Computed values

ordered GeS0.375Se0.625 (space group P1), neutral missing Ge atom (VGe) (site 1 of 6), 32-atom supercell, referenced to the pure elements by PET-OMat-S (machine-learned potential) (remark: doubtful: it includes the strain energy of another functional's geometry) => ΔEf 1.02 eV
Ca2ScBiO6 (space group P21/c), As substituting for Bi, 1 in 4 by DFT-r2SCAN => energy of substitution -1.39 eV
Ag8Rh (space group I4/mmm) by v2-sregTM => computed bandgap 0.00 eV
ordered ScTe0.5Se0.5(11-20) slab (space group P6_3/mmc), 9.7-Å-thick slab by DFT-r2SCAN => E_vac − EF 3.19 eV
ordered Ga0.5Al0.5P (space group P3m1), Al-site B (BAl) (site 3 of 4), 1-in-16 replacement by DFT-PBEsol => energy of substitution 1.72 eV
Ni3Si4(010) slab (space group C2/m), 3.6-Å-thick slab by AM05 => N(E) within ~0.2 eV of EF 0.424 states/eV per atom
AlGaIn4P6 (space group P3m1) by HSE06@PBE => computed largest gap near EF 1.399 eV, computed highest occupied to lowest unoccupied eigenvalue gap 1.399 eV
eta2-AlCu (space group C2/m, no. 12), Bi atom occupying an Al lattice site (next to 5 Al and 6 Cu), 1 in 15 by mBEEF (remark: doubtful: it includes the strain energy of another functional's geometry) => energy of substitution 1.99 eV
ZrPt2S2Se4 (space group Cm), sheet, 4 layers by sX-LDA (remark: doubtful) => IP 6.13 eV
Nb9Ta2 (space group C2/m) by DFT-PBEsol => lowest Γ-point phonon frequency excluding acoustic modes (imaginary reported as negative) 86.17 cm^-1
Mn2Rh3Ge, (010) film, about 13 Å thick (on the ordered crystal's own axes), with Cr for the outermost Mn by HSEsol => net magnetic moment μ 1.51 μ_B/atom
Pd4Ti(001) slab (space group I4/m), 7.7-Å-thick slab by DFT-r2SCAN => surface energy 1.78 J/m^2
Co9Nb2Ta(0001) slab (space group R-3m), 6.2-Å-thick slab by DFT-r2SCAN (remark: doubtful) => E_vac − EF 4.92 eV
CoTi4Zr (space group P4/mmm) by DFT-PBEsol => N(E) within ~0.2 eV of EF 1.029 states/eV per atom, electron spin polarization in an energy window around EF -0.50 %, polycrystalline shear modulus in the Voigt-Reuss-Hill approximation 47.95 GPa, isotropic Young's modulus in the Voigt–Reuss–Hill (VRH) scheme 127.6 GPa, stiffness matrix element C11 217.0 GPa, stiffness matrix element C12 76.25 GPa
WC-type RuB, Ru-site Bi (BiRu), 1-in-18 replacement by DFT-PBEsol => N(E) within ~0.4 eV of EF 0.335 states/eV per atom
SnBaS3(010) slab (space group Pnma), 3.9-Å-thick slab by DFT-HSE06 => IP 7.05 eV
CoPd2Ni4 (space group R3m) by DFT-PBEsol => N(E) within ~0.2 eV of EF 1.459 states/eV per atom, electron spin polarization in an energy window around EF -73.81 %, largest local spin magnetic moment μ_spin 1.841 Bohr magnetons
ordered Hf0.5Zr0.5AsS (space group C2), As-site P (PAs), 1-in-10 replacement by DFT-HSE06 => energy of substitution -0.16 eV
Zr3N2(010) slab (space group Immm), 9.0-Å-thick slab by DFT-r2SCAN => E_vac − EF 3.11 eV
Hf8C4N3 (space group C2/m), neutral missing Hf atom (VHf) (next to 2 C and 3 N), 30-atom supercell, referenced to the pure elements by r2SCAN+D3(BJ) => ΔEf 4.62 eV
Sn2In3PdCa3(10-10) slab (space group P-62m), 19.6-Å-thick slab by HSE03 => computed bandgap 0.00 eV
Ir2HfSc (space group P4/mmm) by DFT-HSE06 (remark: doubtful) => N(E) within ~0.4 eV of EF 0.318 states/eV per atom
ZnNa2O2 (space group P2_1/c), Na-site Cd (CdNa) (site 1 of 2), 1-in-16 replacement by DFT-HSE06 => computed largest gap near EF 2.433 eV, computed highest occupied to lowest unoccupied eigenvalue gap 0.000 eV
CsRbAgSb (space group P21/m), neutral Rb vacancy, 32-atom cell, from the pure elements by DFT-PBEsol => ΔEf 1.54 eV